Computed values

crystal & symmetry & system & theory & remark & result \\
\hline
OSiO/CoSi₂(111) (Si-terminated) & - & - & rev-vdW-DF2 & - & shortest bond from adsorbate O to surface Si 1.73 Å; shortest bond from adsorbate Si to surface Co 2.24 Å; shortest bond from adsorbate Si to surface Si 2.40 Å; O-Si bond length within the adsorbate 1.66 Å \\
gaseous SiH2F & - & name: fluorosilyl radical & PBE0-D3(BJ)//ωB97X-D3(BJ) & this method's mean absolute error is over its lab check's limit & adiabatic electron affinity 1.38 eV \\
isolated neutral H–Nb atom pair & - & lowest electronic state found, the interaction energy over the bare nuclei's repulsion & scalar-relativistic r²SCAN & not checked against measurements & screening function (0.25 Å apart) 0.230; screening function (0.3 Å apart) 0.191; screening function (0.35 Å apart) 0.161; screening function (0.4 Å apart) 0.136; screening function (0.45 Å apart) 0.114; screening function (0.5 Å apart) 0.0946 \\
isolated neutral O–Ta atom pair & - & lowest electronic state found, head-on collision, by centre-of-mass energy & scalar-relativistic Hartree-Fock & not checked against measurements & distance of closest approach (at 300 eV) 0.676 Å; distance of closest approach (at 1000 eV) 0.4757 Å; distance of closest approach (at 3000 eV) 0.3234 Å \\
N_O defect in a-In-Ga-Zn-O with a cation ratio of In:Ga:Zn = 5:1:3 & - & at an O site originally bonded to Zn at 1.99 Å, In at 2.05 Å, In at 2.09 Å, Fermi level at the conduction band minimum, against ½N2 and ½O2 & HSE06 (relaxed in HSE06) & a learned potential made the glass; not checked against measurements, and a related check on crystals missed; one site in one model & formation energy (charge +1) 5.70 eV; formation energy (charge 0) 4.55 eV; formation energy (charge -1) 4.63 eV \\
ordered Hf₀.₅Zr₀.₅O₂ & Pc, monoclinic & Oᵢ defect, polar orthorhombic phase, Hf and Zr in alternate (001) planes, charge 0, on the O site with 2 Zr at 2.04 to 2.16 Å and 1 Hf at 2.13 Å, atom: Zr with 8 O at 2.08 to 2.36 Å, 2.2 Å from the defect & r²SCAN & - & Bader charge of Zr (ground state) 2.66 e; change in the Bader charge of Zr (from the perfect crystal) -0.01 e \\
gaseous GaMe(iPr) & - & name: isopropyl(methyl)gallium & ωB97X-D3(BJ) & - & Hirshfeld charge on the Ga atom 0.29 e; Hirshfeld charge on the methyl ligand -0.16 e; Hirshfeld charge on the isopropyl ligand -0.13 e; Hirshfeld spin population on the Ga atom 0.72; Hirshfeld spin population on the methyl ligand 0.12; Hirshfeld spin population on the isopropyl ligand 0.16 \\
single P-for-Ti substitution 0.6 Å deep in the Si/Ti-terminated C54-TiSi₂(131) slab & - & axes a < b < c, P relaxes off the site & r²SCAN+rVV10 on rescaled rev-vdW-DF2 geometries & the same calculation in rev-vdW-DF2 missed its lab check on pure metals; run without spin, though it may be magnetic; metastable, as the impurity lies lower away from the site & substitution energy (P taken from gaseous PH3 minus 3/2 H2, Ti returned to solid Ti) 2.28 eV; segregation energy (from the like site 4.6 Å deep, negative if this site is favored) -1.59 eV \\
glassy HfOF₂ & - & reaction Hf(CH3)* + 3 F* → Hf vacancy + HfF3(CH3)(g) at a top Hf atom (originally bonded to 6 F), 1.39 nm² cell & RPBE//r²SCAN+rVV10 & not checked against measurements; one site of one small amorphous model & desorption energy of the etch product 0.57 eV \\
Rh₂Si & Pnma, orthorhombic & randomly placed Rh atoms on Si sites, 6.2 per 100 lattice sites, or 19% of the Si sites, atoms at rest, averaged over directions & r²SCAN + Kubo-Greenwood on PBEsol geometries & not checked against measurements; may be somewhat high, as the method gives the perfect crystal a resistivity too; the perfect host distorts too & residual resistivity 107 μΩ cm; residual resistivity per defect concentration 17 μΩ cm per % of sites \\
reaction Pt(CH3)3Cp(g) + 5/2 SiH2Cl2(g) → PtSi(s) + CpH(g) + 3/2 SiCl2(g) + 3/2 C2H4(g) + 5/2 H2(g) + 2 HCl(g) & - & - & r²SCAN+rVV10//rev-vdW-DF2 & this method missed its lab check, putting depositions too far uphill & electronic reaction energy 3.16 eV; reaction free energy with each gas at 1 bar (200 °C) -0.34 eV; reaction free energy with each gas at 1 bar (300 °C) -0.98 eV; reaction free energy with each gas at 1 bar (400 °C) -1.61 eV \\
the gas-phase dissociative ionization e⁻ + Mo(CO)4(SMe2) → Mo(CO)3(SMe2) + CO⁺ + 2 e⁻ & - & - & B2GP-PLYP-D3(BJ)//ωB97X-D3(BJ) & not checked against measurements & thermochemical threshold energy at 0 K 15.75 eV \\
reaction Ru(CH2CHCHCH2)(PhEt)* → Ru(CH2CHCHCH)(PhEt)* + H* on Ru(0001) precovered with 0.6 PhEt per nm² & - & 1.59 nm² cell, PhEt: ethylbenzene & rev-vdW-DF2 & this method missed its lab check on clean surfaces' barriers & activation barrier from the adsorbed reactant 0.35 eV; energy of the transition state relative to the gas-phase reactant -2.44 eV \\
the gas-phase dissociation Co(OMe) → Co + OCH3 & - & - & B2GP-PLYP-D3(BJ)//ωB97X-D3(BJ) & not checked against measurements; a ground state's spin is unsure & bond dissociation energy at 0 K 2.58 eV \\
InSb & F-43m, cubic & in tension along [111], other stresses relaxed & RPBE & the same calculation in r2SCAN missed its lab check & ideal tensile strength (first peak of the true stress) 5.69 GPa \\
Ti(OMe)4 adsorbed on Si(100)-(2×1), with one H on each dimer atom & - & coverage 0.85 per nm², intact & r²SCAN+rVV10 & not checked against measurements; counts from the monomer, though the vapour can be largely dimers & adsorption energy (negative if bound) -0.53 eV \\
OZn & - & Nᵢ defect, charge +2, spin 1/2, about Cs symmetry, nucleus: Zn with 3 O at 1.92 to 1.93 Å, 2.92 Å from the atom with the most spin, mean of 2 alike & DD-PBE0 on HSE06 geometries & this charge is never the stable one & quadrupole coupling eQVzz/h of ⁶⁷Zn 42.4 MHz; net spin on the atom (in its Voronoi cell) 0.005 electrons \\
H₂PO₄⁻ attack on cluster-modeled low-k organosilicate (Si(CH₃)(OH)₂-OSiH₃) in water with Si-O bond rupture & - & 3 further explicit waters, etchant at 1 mol/L, associative path & ωB97M-V/SMD//B3LYP-D4 & this method missed its lab check & gas-phase electronic part of the Gibbs energy barrier at 25 °C -67.5 kJ/mol; continuum solvation part of the Gibbs energy barrier at 25 °C 86.6 kJ/mol; zero-point part of the Gibbs energy barrier at 25 °C -0.8 kJ/mol; thermal enthalpy part of the Gibbs energy barrier at 25 °C -1.0 kJ/mol; entropic (-TΔS) part of the Gibbs energy barrier at 25 °C 55.5 kJ/mol \\
the reaction SiHN(C(CH3)(NCH(CH3)2))(CH(CH3)2)* → SiN(C(CH3)(NCH(CH3)2))(CH(CH3)2)* + H* on Co/Si-terminated CoSi(100) & - & - & rev-vdW-DF2 & this method missed its lab check & activation barrier from the adsorbed reactant 0.42 eV \\
a free-standing (010) film of 2 cation layers cut from polar orthorhombic (Pca21) ZrO2 & - & polar axis c, with 2 H2O taken up on each face per 27 Å² cell & r²SCAN+rVV10 & not checked against measurements; sensitive to the arrangement of H & magnitude of the difference between its faces' vacuum levels 0.00 eV \\
gaseous TiCp(OH)⁺ & - & doublet, cation of: (cyclopentadienyl)(hydroxo)titanium & ωB97X-D3(BJ) & - & shortest Ti-C distance (center to ligand) 2.266 Å; longest Ti-C distance (center to ligand) 2.340 Å; Ti-O distance 1.763 Å; Cp-Ti-O angle 173 degrees \\
aqueous half-reaction [Pd(OH)2(H2O)4]²⁺ + 2 H⁺ + 2 e⁻ ⇌ [Pd(H2O)4]²⁺ + 2 H2O & - & - & ωB97M-V/SMD//B3LYP-D4 with 12 explicit outer waters & the method's mean absolute error on like measurements is 0.19 V; a structure keeps a stray imaginary mode & standard reduction potential vs SHE 1.72 V \\
cubic In₂O₃ & - & Mn_In defect, charge +1, spin 3/2, on the In site with 6 O at a mean 2.18 Å, about S6 symmetry, nucleus: O with 1 Mn at 1.96 Å and 3 In at 2.21 to 2.28 Å, 1.96 Å from the atom with the most spin, mean of 6 alike & DD-PBE0 on HSE06 geometries & - & isotropic ¹⁷O hyperfine coupling a 0.12 MHz; axial ¹⁷O hyperfine coupling b (A∥ = a + 2b) 3.50 MHz; quadrupole coupling eQVzz/h of ¹⁷O -4.02 MHz; net spin on the atom (in its Voronoi cell) -0.028 electrons \\
C & Fd-3m & in uniaxial strain normal to (110), lateral lattice held & PBEsol & not checked against measurements; in r2SCAN an instability sets in before the peak & ideal strength in uniaxial strain (first peak of the true stress) 119.1 GPa; engineering tensile strain at the peak stress 24 % \\
adsorbate-free Mo (110) facet & - & surface Mo atom (bonded to 10 Mo, and to S of the adsorbate; level with the adsorbate-free surface's top heavy atom; one of 2 alike) beside the adsorbed product of the step EtSH → SEt* + H* (EtSH dissociates at a bond to H), coverage 0.89 per nm² & r²SCAN ΔSCF on r²SCAN+rVV10 geometries & its lab check passed, but had no case like this; the product may have lower forms & core-level Mo 3d5/2 binding energy (from the Fermi level, calibrated to one measured line) 227.72 eV; core-level Mo 3d5/2 binding-energy shift (relative to the substrate's own line) -0.18 eV; initial-state part of the Mo 3d5/2 shift (relative to the substrate's own line) -0.06 eV; final-state (screening) part of the Mo 3d5/2 shift (relative to the substrate's own line) -0.12 eV \\
bare anatase TiO2(101) & - & ligand transfer O* + SF4 → O-SF3* + F*, which hands F to a top Ti atom (originally bonded to 5 O), 1.55 nm² cell & RPBE//r²SCAN+rVV10 & not checked against measurements; a ligand has nearly transferred in the adsorbed state & adsorption energy before reaction (negative if bound) 0.03 eV \\
Zn-substituted rutile TiO₂ (8-f.u. supercell, 1 Zn_Ti, 1 oxygen vacancy) & - & lowest arrangement found, stress-free, space group Cm, the ideal rutile cell's axes a ≤ b & LDA & not checked against measurements; undoped rutile TiO2 comes out much too soft; includes local shifts around the defects & mean polar displacement of Ti along a 0.004 Å; mean polar displacement of Ti along b 0.004 Å; mean polar displacement of Ti along c 0.101 Å \\
H atom transfer from adsorbed CHCHCC to the Al-terminated Al₃Ta(110) surface, leaving CHCCC* & - & - & harmonic transition-state theory on rev-vdW-DF2 & this method missed its lab check on barriers; the surface itself rearranges & log10 of the forward rate constant in s⁻¹ (200 °C) -7.2; log10 of the forward rate constant in s⁻¹ (300 °C) -3.7; log10 of the forward rate constant in s⁻¹ (400 °C) -1.2; log10 of the backward rate constant in s⁻¹ (300 °C, per site at unit coverages) 6.9 \\
SiMe3(NEt2) adsorbed on TiN(111), with a full layer of NH in the places of the next N & - & coverage 1.08 per nm², intact & rev-vdW-DF2 & not checked against measurements; an idealized termination & adsorption energy (negative if bound) -0.62 eV \\
the gas-phase dissociative ionization e⁻ + PH2(OSiMe3) → PH(OSiMe3) + H⁺ + 2 e⁻ & - & - & CCSD(T)//ωB97X-D3(BJ) & not checked against measurements & thermochemical threshold energy at 0 K 16.85 eV \\
elementary step CCHCH₂CCCH₂CHC* + * → CCHCH₂CCCHCHC* + H* on Ir(211) & - & - & harmonic transition-state theory on rev-vdW-DF2 & this method missed its lab check on barriers & log10 of the forward rate constant in s⁻¹ (200 °C) 8.5; log10 of the forward rate constant in s⁻¹ (300 °C) 9.4; log10 of the forward rate constant in s⁻¹ (400 °C) 10.0; log10 of the backward rate constant in s⁻¹ (300 °C, per site at unit coverages) 1.9 \\
gas-phase reaction e + Zn(SiH₃) → Zn⁺ + SiH₃ + 2e & - & - & ωB97M-V//ωB97X-D3(BJ) & not checked against measurements & thermochemical threshold energy at 0 K 10.06 eV \\